rhombohedral In₂GaB₆ (R3̄m) by DFT-LDA -> mean atomic volume 10.6 Å³/atom
cubic Mn₃Ir (Pm3̄m) by WC -> net spin moment 2.66 Bohr magnetons per atom
hexagonal Ni₃Sn, under uniaxial strain of -2.4% in the [11̄00] direction by r2SCAN meta-GGA -> lowest optical phonon frequency at Γ (imaginary shown as negative) 103.0 1/cm
rhombohedral K₂NaAg₃Sb₂ (R3̄m) by r2SCAN meta-GGA -> mean atomic volume 29.9 Å³/atom
ReIr5 (Cmmm), +1.5% biaxial strain in the (001) plane by r2SCAN meta-GGA -> DOS within ~0.2 eV of EF 0.756 states/eV per atom, strain-induced change in total energy 12.91 meV atom⁻¹, direction-averaged in-plane stress σip (positive for tension) 9.490 GPa
trigonal Ba₂LaS₃ (P3̄m1) by MS-B86bl -> DOS within ~0.2 eV of EF 0.336 states/eV per atom
orthorhombic BaCuO₂ (Cmmm) by r2SCAN+rVV10 -> DOS within ~0.4 eV of EF 0.201 states/eV per atom
rhombohedral ordered Sn₀.₄Ge₀.₆ (R3m) by r2SCAN meta-GGA -> ΔEf 0.04 eV atom⁻¹
Cs2ZnPbCl6 (Fm-3m) by GGA-PBEsol -> bulk elastic modulus 33 GPa
tetragonal Fe₃GaAl₂ (P4/mmm), -3.6% equibiaxial strain in (001) by GGA-PBEsol (remark: without LO-TO splitting) -> highest optical phonon frequency at Γ 366 1/cm
tetragonal HfTiAuCu (P4mm) by PET-OMat-S (machine-learned potential) -> elastic modulus C44 86.53 GPa, Poisson's ratio νH in the Hill approximation 0.278, longitudinal sound speed in the polycrystalline material 4.346 km s⁻¹, polycrystalline shear wave velocity 2.409 km s⁻¹, θD from elastic constants 311.0 K
rhombohedral Ti₂Se₃ (R3̄c) by DFT-LDA -> DOS within ~0.2 eV of EF 0.784 states/eV per atom